formula; method; energy difference ΔE vs. the rutile-type polymorph [meV/atom]
cotunnite-type MgH2; DFT (PBEsol); 48.58